With r2SCAN+rVV10, we obtain for AcRhO₃ (space group Pnma, no. 62) an atomic volume of 13.0 Å^3/atom.
Calculations on ScHfAl (space group Cmmm) with r2SCAN yield an atomic volume of 20.2 Å^3/atom.